Relaxed structures from a DFT study of CHC(O)CHC(CH)O adsorbed on Ir(100)

They can include metastable forms and reference structures, such as a clean host or a free molecule. Learned potentials proposed many of the starting structures, and made any amorphous part.

A slab (C5H3Ir80O2), relaxed in rev-vdW-DF2 with the first 48 atoms held:
90
Lattice="10.9144 0 0 0 10.9144 0 0 0 25" pbc="T T F"
Ir 0 0 6
Ir 2.729 0 6
Ir 5.457 0 6
Ir 8.186 0 6
Ir 0 2.729 6
Ir 2.729 2.729 6
Ir 5.457 2.729 6
Ir 8.186 2.729 6
Ir 0 5.457 6
Ir 2.729 5.457 6
Ir 5.457 5.457 6
Ir 8.186 5.457 6
Ir 0 8.186 6
Ir 2.729 8.186 6
Ir 5.457 8.186 6
Ir 8.186 8.186 6
Ir 1.364 1.364 7.929
Ir 4.093 1.364 7.929
Ir 6.822 1.364 7.929
Ir 9.55 1.364 7.929
Ir 1.364 4.093 7.929
Ir 4.093 4.093 7.929
Ir 6.822 4.093 7.929
Ir 9.55 4.093 7.929
Ir 1.364 6.822 7.929
Ir 4.093 6.822 7.929
Ir 6.822 6.822 7.929
Ir 9.55 6.822 7.929
Ir 1.364 9.55 7.929
Ir 4.093 9.55 7.929
Ir 6.822 9.55 7.929
Ir 9.55 9.55 7.929
Ir 0 0 9.859
Ir 2.729 0 9.859
Ir 5.457 0 9.859
Ir 8.186 0 9.859
Ir 0 2.729 9.859
Ir 2.729 2.729 9.859
Ir 5.457 2.729 9.859
Ir 8.186 2.729 9.859
Ir 0 5.457 9.859
Ir 2.729 5.457 9.859
Ir 5.457 5.457 9.859
Ir 8.186 5.457 9.859
Ir 0 8.186 9.859
Ir 2.729 8.186 9.859
Ir 5.457 8.186 9.859
Ir 8.186 8.186 9.859
Ir 1.369 1.369 11.799
Ir 4.089 1.369 11.799
Ir 6.818 1.372 11.8
Ir 9.554 1.372 11.8
Ir 1.372 4.092 11.809
Ir 4.086 4.092 11.809
Ir 6.816 4.096 11.805
Ir 9.555 4.096 11.805
Ir 1.349 6.823 11.848
Ir 4.109 6.823 11.848
Ir 6.825 6.823 11.817
Ir 9.547 6.823 11.817
Ir 1.353 9.539 11.828
Ir 4.105 9.539 11.828
Ir 6.821 9.541 11.832
Ir 9.55 9.541 11.832
Ir 0.004 0.042 13.631
Ir 2.729 0.015 13.632
Ir 5.453 0.042 13.631
Ir 8.186 0.035 13.623
Ir 0.003 2.726 13.626
Ir 2.729 2.73 13.632
Ir 5.454 2.726 13.626
Ir 8.186 2.723 13.629
Ir 2.729 5.447 13.647
Ir 2.729 8.188 13.638
Ir 5.478 5.441 13.693
Ir 10.894 5.441 13.693
Ir 0.053 8.24 13.738
Ir 5.404 8.24 13.738
Ir 8.186 8.24 13.695
Ir 8.186 5.402 13.825
C 6.758 5.883 15.246
C 9.614 5.883 15.246
C 6.893 7.336 15.583
C 9.479 7.335 15.583
O 5.796 8.04 15.774
C 8.186 7.979 15.821
O 10.576 8.04 15.774
H 6.685 5.229 16.13
H 9.687 5.228 16.13
H 8.186 8.932 16.356

A slab (C5H3Ir80O2), relaxed in rev-vdW-DF2 with the first 48 atoms held:
90
Lattice="10.9144 0 0 0 10.9144 0 0 0 25" pbc="T T F"
Ir 0 0 6
Ir 2.729 0 6
Ir 5.457 0 6
Ir 8.186 0 6
Ir 0 2.729 6
Ir 2.729 2.729 6
Ir 5.457 2.729 6
Ir 8.186 2.729 6
Ir 0 5.457 6
Ir 2.729 5.457 6
Ir 5.457 5.457 6
Ir 8.186 5.457 6
Ir 0 8.186 6
Ir 2.729 8.186 6
Ir 5.457 8.186 6
Ir 8.186 8.186 6
Ir 1.364 1.364 7.929
Ir 4.093 1.364 7.929
Ir 6.822 1.364 7.929
Ir 9.55 1.364 7.929
Ir 1.364 4.093 7.929
Ir 4.093 4.093 7.929
Ir 6.822 4.093 7.929
Ir 9.55 4.093 7.929
Ir 1.364 6.822 7.929
Ir 4.093 6.822 7.929
Ir 6.822 6.822 7.929
Ir 9.55 6.822 7.929
Ir 1.364 9.55 7.929
Ir 4.093 9.55 7.929
Ir 6.822 9.55 7.929
Ir 9.55 9.55 7.929
Ir 0 0 9.859
Ir 2.729 0 9.859
Ir 5.457 0 9.859
Ir 8.186 0 9.859
Ir 0 2.729 9.859
Ir 2.729 2.729 9.859
Ir 5.457 2.729 9.859
Ir 8.186 2.729 9.859
Ir 0 5.457 9.859
Ir 2.729 5.457 9.859
Ir 5.457 5.457 9.859
Ir 8.186 5.457 9.859
Ir 0 8.186 9.859
Ir 2.729 8.186 9.859
Ir 5.457 8.186 9.859
Ir 8.186 8.186 9.859
Ir 1.366 1.357 11.826
Ir 6.832 1.37 11.828
Ir 9.548 1.362 11.821
Ir 1.369 4.096 11.802
Ir 4.108 4.079 11.831
Ir 6.818 4.081 11.842
Ir 9.538 4.089 11.814
Ir 1.368 6.829 11.803
Ir 4.087 6.824 11.802
Ir 6.819 6.821 11.803
Ir 9.555 6.827 11.804
Ir 1.357 9.56 11.832
Ir 4.079 9.55 11.813
Ir 6.819 9.551 11.811
Ir 9.556 9.551 11.811
Ir 4.112 1.367 11.854
Ir 2.705 2.736 13.638
Ir 0.024 2.759 13.622
Ir 0.002 5.469 13.629
Ir 2.723 5.466 13.632
Ir 5.454 5.495 13.632
Ir 8.19 5.481 13.629
Ir 0.001 8.171 13.632
Ir 2.727 8.186 13.635
Ir 5.452 8.181 13.627
Ir 8.185 8.169 13.628
Ir 10.882 0.02 13.713
Ir 5.41 2.777 13.733
Ir 8.247 2.767 13.706
Ir 2.731 10.91 13.654
Ir 5.476 10.899 13.686
Ir 8.197 10.852 13.82
C 6.751 0.396 15.239
C 9.594 0.186 15.34
C 6.933 1.842 15.567
O 5.859 2.587 15.738
C 8.265 2.392 15.807
H 9.753 10.257 16.03
C 9.427 1.466 16.133
H 6.679 10.652 16.119
H 8.288 3.322 16.385
O 10.175 1.737 17.058
